{"compound": "bare tungsten(110)", "system": "reaction HfCp(NMe2)3 → C11H22HfN3* + H* (by C-H scission; HfCp(NMe2)3 = (cyclopentadienyl)tris(dimethylamido)hafnium) at a full inhibitor layer of butylphosphonic acid (bound by BuPO3H2 → PC4H10O3* + ½ H2; 5.4 per nm²), less one molecule per cell,, cell footprint 1.48 nm², gas pressure set to 10 Pa", "method": "transition-state theory on rev-vdW-DF2//r²SCAN+rVV10", "remark": "not checked against measurements; from a constrained structure, not a true saddle; the final products' energy is unknown; the reference layer relaxed to a lower form; with estimated vibrations", "log10 of the net rate per site in s⁻¹ at 150 °C, ignoring competing reactions": -74.4, "log10 of the net rate per site in s⁻¹ at 250 °C, ignoring competing reactions": -61.6, "log10 of the net rate per site in s⁻¹ at 350 °C, ignoring competing reactions": -52.8}